First-principles data

At the LAK on r2SCAN geometries level, a Ga atom (bonded to 4 O; to 5 O without the defect; 2.27 Å from the defect) at an O vacancy holding one H (charge -1; as H on metal; the missing O was bonded to 1 In, 2 Ga and 1 Zn; nearest metals Zn at 1.6 Å, In at 2.0 Å, Ga at 2.3 Å, In at 3.2 Å and Ga at 3.4 Å) in amorphous InGaZnO4 of low density (5.24 g/cm³) (remark: such values missed their lab check; a learned potential made the glass; it may ionize in a larger cell; metals trap two of the electrons, and in HSE06 such forms are almost never as stable as charge +1; the sign means little, as η is near 1) shows a quadrupole coupling C_Q of ⁷¹Ga of -11.8 MHz. According to r2SCAN+rVV10, Mo(CO)6 adsorbed on silanol-terminated α-quartz SiO2(0001), 9.7 geminal Si–OH nm⁻² (molecular adsorbate, areal density 0.70 nm⁻²) (remark: this method missed its lab check) has an adsorption energy (negative if bound) of -0.60 eV.